formula & space group & case & method & remark & result & measured \\
\hline
CsRb3 & Fm-3m & Sr substituting for Cs, 1 in 8 & PBEsol & - & substitution energy 0.55 eV & - \\
orthorhombic MoMn & Cmmm & (010) surface plane, 12.7 Å film & PBEsol & - & near-Fermi-level density of states (DOS, window half-width ≈ 0.2 eV) 1.136 states/eV per atom; spin polarization near the Fermi level 28.34 %; maximum site-projected spin moment 2.047 μ_B & - \\
AuInSn & - & thin film exposing the (110) face, about 9 Å thick, with Bi for the outermost In & WC & - & near-Fermi-level density of states (DOS, window half-width ≈ 0.2 eV) 0.537 states/eV per atom & - \\
diamond-cubic Ge & Fd-3m & (110) surface, 10.2 Å film, hydrogen-capped & AM05 & - & electron affinity 3.53 eV & - \\
monoclinic W$_6$Mo & C2/m & - & PBEsol & - & near-Fermi-level density of states (DOS, window half-width ≈ 0.2 eV) 0.484 states/eV per atom; polycrystalline shear modulus in the Voigt-Reuss-Hill approximation 152.5 GPa; E$_{VRH}$ 394.4 GPa; Poisson's ratio (Hill) 0.293; longitudinal sound velocity v$_l$ (polycrystalline) 5.351 km/s; polycrystalline shear wave velocity 2.896 km/s & - \\
rhombohedral CaHfAs$_2$ & R$\bar{3}$m & neutral interstitial O atom, under -0.5% of biaxial strain in the (0001) plane ({111} on the underlying cubic axes), 28-atom cell & PBEsol & - & maximum change in position of a host atom 0.340 angstrom & - \\
Mo (molybdenum) & - & (111) surface plane, 5.4 Å film & PBE & - & E$_{surf}$ 3.07 J/m2 & Mo (bcc, Im-3m): mean surface energy 2.2 J/m² \\
trigonal Ge$_2$SbGaTe$_5$ & P3m1 & neutral Ge monovacancy (site 2 of 2), 36-atom cell, from the pure elements & optB88-vdW & doubtful: it includes the strain energy of another functional's geometry & formation energy 0.29 eV & - \\
tetragonal Hf$_2$CN & P4/mmm & substitutional S impurity at the N site, 25% S & AM05 & - & near-Fermi-level density of states (DOS, window half-width ≈ 0.4 eV) 0.246 states/eV per atom & - \\
orthorhombic Ta$_2$NbC$_3$ & Immm & - & PBE & - & mean atomic volume 11.2 Å³/atom & - \\
tetragonal ZnCd$_3$Se$_4$ & I$\bar{4}$2m & 2D form, 1 layer & LDA & - & ionization potential (IP) 6.17 eV & - \\
WMoS3Se & Pm & sheet, 1 layer & PBE+D3(BJ) & doubtful & ionization potential (IP) 5.81 eV & - \\
MoReS2Te2 & Imm2 & In substituting for Mo, 1 in 4 & r²SCAN & - & substitution energy 1.65 eV & - \\
Ga2AlAsSb2 & Imm2 & neutral Sb-on-As antisite, 30-atom cell & HSE06@PBE & - & calculated largest energy gap near the Fermi level 0.745 eV; calculated energy gap between occupied and unoccupied states 0.745 eV & - \\
AlSb (aluminum antimonide) & - & (110) surface plane, 8.7 Å film & PBE+D4 & doubtful: it includes the strain energy of another functional's geometry & E$_{surf}$ 0.75 J/m2 & - \\
cubic CrSi (chromium monosilicide) & P2$_1$3 & neutral interstitial H atom, 32-atom cell & revTPSS & - & near-Fermi-level density of states (DOS, window half-width ≈ 0.4 eV) 0.872 states/eV per atom; spin polarization near the Fermi level 15.15 %; cell spin magnetic moment 9.227 μ_B; maximum site-projected spin moment 0.852 μ_B & - \\